Simulation summary

r2SCAN run on Zn at the Σ5(001) twist GB in fcc Cu, on Cu sites, solute coverage 3.13 atoms/nm² finished: minimum Zn–Cu separation = 2.62 Å, net atomic charge of the Zn solute from Bader analysis = 0.27 e, segregation-induced normal expansion of the grain boundary, relative to the undecorated boundary = 0.05 Å